Simulation summary

formula; symmetry; system; theory; net spin moment [Bohr magnetons per atom]
OsHBr2Cl4; No. 12; -; HSE06+D3; 0.38
NbVI6; No. 162; [11-20] axis strained uniaxially by +1.5%; rev-vdW-DF2; 0.28
KU2Te6; No. 71; -; r2SCAN meta-GGA; 0.50
Pr2O2S; P-3m1; -; WC; 0.80
Cr4InTe8; No. 216; ++−− spin pattern; DFT (PBEsol); 0.00
MnCo2In; Fm-3m; on the lattice of MnCo2Al; DFT (PBEsol); 1.03
Fe4Co5; I4/mmm; -; optB88-vdW; 2.11
WV2S4Se2; No. 187; -; HSE06+D3(BJ); 0.23
MnFeHfGa2; I-4m2; on the lattice of MnFeHfSi2; r2SCAN meta-GGA; 0.84
ZnGd3O; No. 166; in the unit cell of MgGd3O; HSE06 hybrid DFT; 0.00
La2Mn2O5; No. 55; shear strain of +1.5% between the [001] and [010] directions; HSE06 hybrid DFT; 0.89
MoPt2S4Te2; No. 12; -; r2SCAN meta-GGA; 0.22